the gas-phase oxidative addition Cu(acac) + HI → CuH(acac)I, acac: acetylacetonate | ωB97X-D3(BJ) | Hirshfeld atomic charge on copper in reactant 1: 0.41 e | I–H bond length (reacting bond, second reactant): 1.61 Å | MBO of the reacting I–H bond in reactant 2: 0.99 | net atomic charge of I in the second reactant from Hirshfeld analysis: -0.06 e